{"formula": "PdCo2Ti2", "sg": "P4/mbm, #127", "xc": "PET-OMat-S (machine-learned potential)", "arithmetic mean of the Voigt and Reuss shear moduli [GPa]": 59.05, "Hill Young's modulus EH [GPa]": 158.7, "C11 [GPa]": 244.8, "C12 [GPa]": 156.0, "C13 [GPa]": 116.7, "C33 [GPa]": 253.5}
{"formula": "Ba8S7O", "sg": "P-3m1, #164", "xc": "SevenNet-l3i5 (machine-learned potential)", "arithmetic mean of the Voigt and Reuss shear moduli [GPa]": 17.61, "Hill Young's modulus EH [GPa]": 46.45, "maximum phonon frequency at Γ (simulation cell) [cm^-1]": 243.7, "ΔE_mix vs. P63/mmc BaO and P63/mmc BaS [meV/atom]": 49.68, "Hill-averaged Poisson ratio": 0.319, "longitudinal wave velocity of the polycrystalline aggregate [km/s]": 3.894}
{"formula": "Al6Ag6WMoTi2", "sg": "Fmmm, #69", "xc": "PET-OMAD-S (machine-learned potential)", "arithmetic mean of the Voigt and Reuss shear moduli [GPa]": 35.56, "Hill Young's modulus EH [GPa]": 97.65, "maximum phonon frequency at Γ (simulation cell) [cm^-1]": 331.3, "ΔE_mix vs. Pmmm TiMoAg3Al3 and Pmmm TiWAg3Al3 [meV/atom]": -0.458, "Hill-averaged Poisson ratio": 0.373, "longitudinal wave velocity of the polycrystalline aggregate [km/s]": 4.773}
{"formula": "SnHf3Te4", "sg": "I4mm, #107", "xc": "rVV10", "arithmetic mean of the Voigt and Reuss shear moduli [GPa]": 23.11, "Hill Young's modulus EH [GPa]": 58.01, "maximum phonon frequency at Γ (simulation cell) [cm^-1]": 156.2, "Hill-averaged Poisson ratio": 0.255}